Computed values

Ga2O6Sr3 (space group I4/mmm, no. 139) by r2SCAN => average on-site force constant of Sr 128 N/m, average on-site force constant of Ga 297 N/m, average on-site force constant of O 159 N/m
BeIn2Se4 (space group I-42m, no. 121) by r²SCAN+rVV10 => average on-site force constant of Be 109 N/m, average on-site force constant of In 145 N/m, average on-site force constant of Se 127 N/m
antiperovskite CSc3Sn by r2SCAN => average on-site force constant of Sc 143 N/m, average on-site force constant of Sn 99 N/m, average on-site force constant of C 182 N/m
Ba4FeO10Ti2 (space group Cmce, no. 64) by r²SCAN+U => average on-site force constant of Ba 100 N/m, average on-site force constant of Fe 473 N/m, average on-site force constant of Ti 383 N/m, average on-site force constant of O 169 N/m